Calculated properties

DFT (r2SCAN) predicts that RhSbO4 [P21/c] (at 300 K) has a lattice thermal conductivity κ_L of an individual 100 nm crystallite along the a axis of 14 W/m·K, a lattice thermal conductivity κ_L of an individual 100 nm crystallite along the b axis of 12 W/m·K and a phonon thermal conductivity in the c direction inside one 100 nm grain of 16 W/m·K. DFT (r2SCAN) gives Y2RuO6 (yttrium ruthenium oxide) [P21/c, #14] (at 300 K) a lattice thermal conductivity κ_L of an individual 100 nm crystallite along the a axis of 2.4 W/m·K, a lattice thermal conductivity κ_L of an individual 100 nm crystallite along the b axis of 2.6 W/m·K and a phonon thermal conductivity in the c direction inside one 100 nm grain of 2.0 W/m·K.